Calculated properties

[rev-vdW-DF2] PdWS2Se2 in P-3m1, trigonal: formation energy per atom = -0.3 eV atom⁻¹